r2SCAN+rVV10 run on orthorhombic Na₂SeI₆ (No. 70) finished: calculated band-gap energy = 1.43 eV
r2SCAN+U run on orthorhombic CuAg₂O₂ (No. 71) finished: volumetric mass density = 8.00 g/cm^3, E_hull (compound itself excluded from the hull) = 50 meV per atom, electronic DOS g(EF) = 0.13 per eV per atom
r2SCAN+rVV10 run on trigonal GaAg₂ (No. 164), without spin polarization finished: mean atomic volume = 16.6 Å3/atom
r2SCAN+rVV10 run on La2FeTe4 (Immm) finished: ΔEf = -1.36 eV/atom
DFT (r2SCAN) run on hexagonal WVN₃ (No. 186) finished: mean atomic volume = 10.9 Å3/atom
r2SCAN+rVV10 run on Cs4HgP2 (R-3m), (10-11) surface finished: surface energy γ = 0.23 J/m2
DFT (r2SCAN) run on Co2Be (I4/mcm), (112) surface finished: work function Φ = 4.48 eV
r2SCAN+rVV10 run on orthorhombic Au₂SbSe₃ (No. 57) finished: ΔEf = -0.14 eV/atom
r2SCAN+rVV10 run on monoclinic Sc₂SeS₂ (No. 12) finished: calculated band-gap energy = 0.87 eV
hybrid DFT (HSE06) run on monoclinic KAuO₂ (potassium aurate) (No. 14) finished: calculated minimum direct band gap = 2.83 eV
r2SCAN+rVV10 run on tetragonal Ba₂TeF₂ (No. 139), (001) facet finished: surface energy γ = 0.74 J/m2
DFT (r2SCAN) run on rhombohedral AlBe₂O₂N (No. 160) finished: mean atomic volume = 7.5 Å3/atom
r2SCAN+U run on trigonal MoTa₂O₆ (No. 162) finished: stabilisation energy of spiral magnetic order with respect to the lowest-energy collinear order = 0.0 meV per magnetic atom, relative reduction in the energy cost of a spin twist due to competing magnetic couplings = 380 %, angular deviation δθ from collinearity for the nearest twisted spin pair in the magnetic spiral = 0.00 deg, spin-spiral rotation angle per unit length = 0 ° per nm
DFT (r2SCAN) run on hexagonal CrTe (chromium monotelluride) (No. 194) finished: volumetric mass density = 6.31 g/cm^3, E_hull (compound itself excluded from the hull) = 40 meV per atom, cohesion energy = 3.24 eV/atom, electronic DOS g(EF) = 0.42 per eV per atom
DFT (r2SCAN) run on tetragonal NbLaO (No. 129) finished: mean atomic volume = 18.1 Å3/atom
DFT (PBEsol) run on hexagonal InNi₃ finished: B0 = 175 GPa
r2SCAN+rVV10 run on monoclinic Au₂Se₃ (gold(III) selenide) (No. 11), without spin polarization finished: ΔEf = -0.05 eV/atom
DFT (r2SCAN) run on orthorhombic In₂SiO₃ (No. 62) finished: volumetric mass density = 4.25 g/cm^3, E_hull (compound itself excluded from the hull) = 67 meV per atom, cohesion energy = 4.97 eV/atom, electronic DOS g(EF) = 0.07 per eV per atom
r2SCAN+U+rVV10 run on monoclinic Ti₂O₉N₂ (No. 12) finished: mean atomic volume = 11.3 Å3/atom
DFT (r2SCAN) run on triclinic La₂Sr₃As₄ (No. 1) finished: total magnetic moment per atom = 0.00 μB per atom
GW (G0W0 from HSE06) run on β-gallium(III) oxide finished: calculated band-gap energy = 5.41 eV [experiment: band gap = 4.8 eV (approximate)]
r2SCANh run on orthorhombic BaPoO₃ (No. 74) finished: total magnetic moment per atom = 0.00 μB per atom
DFT (r2SCAN) run on Sr2CoO4 (P21/c) finished: mean atomic volume = 14.9 Å3/atom
DFT (r2SCAN) run on tetragonal ZnRhW₂ (No. 129) finished: mean atomic volume = 14.8 Å3/atom